Computed values

1. FeZn (100) [P4/mmm, No. 123]: r²SCAN γ_surf 2.0 J/m2
2. As₄S₅ (021) [P2₁/m, No. 11]: r²SCAN+rVV10 γ_surf 0.2 J/m2